DFT results

## solid Ir2(C14H18)(CO)4 (C14H18 has SMILES CC1=C(C)C2=C(C)C(C)=C(C)C2=C1C), molecular crystal, SG P21/c, 4 f.u./primitive cell
r2SCAN-D4//rev-vdW-DF2 results
remark: the same calculation in rev-vdW-DF2 missed its lab check on differences between like compounds
static sublimation energy (no vibrations): 123.7 kJ/mol
sublimation enthalpy at 298 K (estimated as the static energy minus 2RT): 118.8 kJ/mol
D4 dispersion part of the static sublimation energy: 76.6 kJ/mol

## ZnGaInO4 in P2/m, point defect H_i, host with row-type Ga–Zn order, defect in charge state q = +1
r²SCAN results
Bader charge of O (one atom 1.0 Å from the defect's centre): -1.31 e
Bader charge of O (mean over 2 atoms 2.1 Å from the defect's centre): -1.29 e
Bader charge of Zn (mean over 2 atoms 2.2 Å from the defect's centre): 1.33 e
Bader charge of O (one atom 2.2 Å from the defect's centre): -1.30 e
Bader charge of Ga (one atom 2.3 Å from the defect's centre): 1.94 e
Bader charge of In (one atom 2.3 Å from the defect's centre): 1.91 e

## gas-phase fragmentation [CF3SH]⁻ (weakly associated fragments) → [CF3S]⁻ + H, parent molecule: trifluoromethanethiol
ωB97M-V//ωB97X-D3(BJ) results
remark: not checked against measurements
dissociation energy at 0 K: 1.28 eV

## α-cristobalite SiO2 (101) with a trimethylsiloxy grafting density of 2.4 nm⁻² and a surface OH density of 2.4 nm⁻², O atom (in O2; bonded to O, and to C of the surface; accepting an H bond from O) of reacted O2 (turned into CH3O2 (with CH3 from the slab, on Si)), at a coverage of 0.61/nm²
PBEsol ΔSCF on r2SCAN+rVV10 geometries results
remark: its lab check passed, but had no case like this; one of several forms of this termination; other products may be lower; less sure, as electrons probably drifted into a level that the hole pulls down
core-level O 1s binding energy (from the vacuum level of the adsorbate-free surface, calibrated to one measured line): 539.05 eV
core-level O 1s binding-energy shift (relative to the substrate's own line): 1.83 eV

## the gas-phase ion-pair formation e⁻ + Sn(OMe) → Sn⁺ + OCH3⁻ + e⁻
CCSD(T)//ωB97X-D3(BJ) results
remark: not checked against measurements
thermochemical threshold energy at 0 K: 8.77 eV

## HfN in Fm-3m, one O atom captured by the N monovacancy
PBEsol on rescaled r2SCAN geometries results
remark: not checked against measurements
log10 of the vacancies per host atom needed to trap half of the O (100 °C): -54.5
log10 of the vacancies per host atom needed to trap half of the O (400 °C): -30.5
log10 of the vacancies per host atom needed to trap half of the O (800 °C): -19.5

## monoclinic HfO2 (P21/c), in-plane cell vectors of the polar phase's (011) plane scaled by +1% biaxial strain, own orientation of lowest energy
r2SCAN+rVV10 results
mean Bader charge of Hf: 2.72 e
mean Bader charge of O: -1.36 e

## clean Cu(111) surface, reaction HfCpCl3 → Hf(C5H5)Cl2* + Cl* (HfCpCl3 = trichloro(cyclopentadienyl)hafnium) at a full inhibitor layer of butanethiol (bound by BuSH → C4H9S* + ½ H2; 6.1 per nm²), surface cell area 1.48 nm²
optB88-vdW//r2SCAN+rVV10 results
remark: not checked against measurements; a surface atom is drawn up, over an unknown barrier; from a constrained structure, not a true saddle; its electronic state is in doubt
transition-state energy (relative to the separated reactants): 2.97 eV
activation barrier (from the adsorbed state): 3.50 eV
shift of the transition-state energy by the inhibitor (inhibited less uninhibited surface, each at its best site): 3.61 eV

## CH2 adsorbed on bare α-Al2O3(0001), coverage 0.73 per nm², intact
r2SCAN+rVV10 results
shortest bond from adsorbate C to surface Al: 1.92 Å
shortest bond from adsorbate C to surface O: 1.55 Å
largest change in C-H bond length on adsorption: 0.010 Å

## W5Si3 in I4/mcm, randomly placed W vacancies, 6.2 per 100 lattice sites, or 10% of the W sites
GGA-PBEsol results
shortest distance from Si to the nearest Si: 2.36 Å
shortest distance from Si to the nearest W: 2.43 Å
shortest distance from W to the nearest W: 2.42 Å

## wurtzite GaN with 8.33% Lu on the cation sublattice, (0001) thin film under +1% biaxial strain, one quasirandom Ga44Lu4N48 supercell
r2SCAN+rVV10 results
remark: not checked against measurements
static permittivity perpendicular to c (at fixed strain): 10.11
static permittivity along c (at fixed strain): 11.37

## an isolated pair of neutral N and Ni atoms, lowest electronic state found, head-on collision, by centre-of-mass energy
scalar-relativistic CCSD(T) results
remark: not checked against measurements
distance of closest approach (at 1 eV): 1.286 Å
distance of closest approach (at 3 eV): 1.220 Å
distance of closest approach (at 10 eV): 1.090 Å
distance of closest approach (at 30 eV): 0.919 Å
distance of closest approach (at 100 eV): 0.709 Å
distance of closest approach (at 300 eV): 0.538 Å